Compound & Space group & Case & Functional & Remark & Result \\
\hline
CrB-type ScSi(010) surface & - & - & r²SCAN & on (010), next to Sc and Si & activation barrier E$_a$ for dissociative adsorption of H$_2$(g) calculated with the r2SCAN functional 0.48 eV; H$_2$ dissociation barrier relative to the adsorbed molecule at the r2SCAN level 0.67 eV; transition-state energy E$_{TS}$ for dissociative adsorption of H$_2$ (r²SCAN) 0.48 eV \\
Zn$_3$Cu$_2$Ni$_2$Ge(212) surface & Pmmn, #59 & - & r²SCAN & on (212), nearest to Ni & activation barrier E$_a$ for dissociative adsorption of H$_2$(g) calculated with the r2SCAN functional 0.06 eV \\
Ca$_4$TeO$_7$(001) surface & P2$_1$, #4 & - & the study of a molecule's splitting in DFT (r2SCAN, on a path from the gas that only a learned potential relaxed) & on (001) & activation barrier E$_a$ for dissociative adsorption of H$_2$(g) calculated with the r2SCAN functional 0 eV \\
MoV$_4$TiO$_9$(01$\bar{1}$2) surface & P321, #150 & - & r²SCAN & on the second side of (01−12), with the saddle 0.04 eV below the gas & activation barrier E$_a$ for dissociative adsorption of H$_2$(g) calculated with the r2SCAN functional 0 eV \\
Pt8Zn6Te & P4/mmm & (001) surface & r²SCAN & on (001), next to Pt & activation barrier E$_a$ for dissociative adsorption of H$_2$(g) calculated with the r2SCAN functional 0.52 eV; transition-state energy E$_{TS}$ for dissociative adsorption of H$_2$ (r²SCAN) 0.52 eV; r2SCAN energy of H$_2$ fragments coadsorbed on neighboring sites -0.49 eV \\
Os$_3$Ge$_3$As$_4$(211) surface & Im$\bar{3}$m, #229 & - & the study of a molecule's splitting in DFT (r2SCAN, on a path from the gas that only a learned potential relaxed) & on (211) & activation barrier E$_a$ for dissociative adsorption of H$_2$(g) calculated with the r2SCAN functional 0 eV \\
Cu$_{11}$NiGe$_4$(001) surface & P2$_1$/m, #11 & - & r²SCAN & on the NiCuGe2 side of (001), with the saddle 0.07 eV below the gas & activation barrier E$_a$ for dissociative adsorption of H$_2$(g) calculated with the r2SCAN functional 0 eV \\
CuGe$_2$As$_3$(001) surface & Cc, #9 & - & r²SCAN & on the As side of (001), next to As & activation barrier E$_a$ for dissociative adsorption of H$_2$(g) calculated with the r2SCAN functional 0.45 eV; r2SCAN energy of H$_2$ fragments coadsorbed on neighboring sites -1.03 eV; transition-state energy E$_{TS}$ for dissociative adsorption of H$_2$ (r²SCAN) 0.45 eV \\